First-principles data

r2SCAN on HSE06 geometries run on diamond cubic Si [Fd-3m, No. 227], aluminum-vacancy complex (Al_Si–V_Si), charge -1, spin 1, about D3d symmetry, nucleus: Si with 3 Si at 2.35 to 2.41 Å and 1 Al at 2.76 Å, with the most spin, mean of 6 alike (remark: the ground state is unsure; the isotropic part lacks core polarization) finished: ²⁹Si isotropic hyperfine coupling constant = -88.9 MHz, anisotropic HF interaction constant b for ²⁹Si (defined by A∥ = a + 2b) = -9.80 MHz
PBEsol on HSE06 geometries run on Si2N2O [Cmc21, No. 36], oxygen vacancy, charge -1, spin 1/2, about C1 symmetry, nucleus: Si with 1 O at 1.63 Å and 3 N at 1.72 to 1.74 Å, 4.85 Å from the atom with the most spin (remark: the isotropic part lacks core polarization) finished: ²⁹Si isotropic hyperfine coupling constant = -57.5 MHz, anisotropic HF interaction constant b for ²⁹Si (defined by A∥ = a + 2b) = -1.98 MHz
PBEsol on HSE06 geometries run on alpha-quartz SiO2 [P3221, No. 154], aluminum–boron defect pair (Al_Si–B_Si), charge -1, spin 1/2, about C1 symmetry, nucleus: Si with 4 O at 1.60 to 1.62 Å, 3.61 Å from the atom with the most spin (remark: HSE06, which gave the structure, may spread the hole too far; the isotropic part lacks core polarization) finished: ²⁹Si isotropic hyperfine coupling constant = 5.18 MHz, anisotropic HF interaction constant b for ²⁹Si (defined by A∥ = a + 2b) = -0.68 MHz
r2SCAN on HSE06 geometries run on beta-Si3N4 [P63/m], C on Si's site next to P on Si's site, charge 0, spin 1/2, about C1 symmetry, nucleus: Si with 4 N at 1.73 to 1.77 Å, 3.0 Å from the atom with the most spin (remark: the isotropic part lacks core polarization) finished: ²⁹Si isotropic hyperfine coupling constant = -77.1 MHz, anisotropic HF interaction constant b for ²⁹Si (defined by A∥ = a + 2b) = -4.02 MHz
DD-PBE0 on HSE06 geometries run on 4H-SiC, oxygen–hydrogen defect pair (O_C–H_i), 4H polytype, charge 0, spin 1/2, on the quasi-cubic site of C, about C1 symmetry, nucleus: Si with 4 C at 1.86 to 1.89 Å, 2.93 Å from the atom with the most spin (remark: this charge is never the stable one; the isotropic part lacks core polarization) finished: ²⁹Si isotropic hyperfine coupling constant = -20.6 MHz, anisotropic HF interaction constant b for ²⁹Si (defined by A∥ = a + 2b) = -2.11 MHz